We ran r2SCAN on Ga2IrNi (P4/mmm) and found that its σ_abs/V for a small spherical nanoparticle in water at λ = 400–700 nm is 18 μm²/μm³ and its σ_abs/V for a small spherical nanoparticle in water at λ = 700–1350 nm is 6.0 μm²/μm³.